Simulation summary

compound & space group & method & mixing energy relative to Ba$_{2}$GeP$_{2}$ and Ba$_{2}$SnP$_{2}$ in the P21/c structure [meV per atom] \\
\hline
Ba4SnGeP4 & P21 & GGA-PBEsol & 6.892 \\